LDA predicts that F6 Hf1 Li1 Tl1 [P312] has an effective mass of electrons of 0.95 m_0.
TASK predicts that ordered Cd0.75Zn0.25Te0.5S0.5 [Pmm2] has a calculated band-gap energy of 1.79 eV.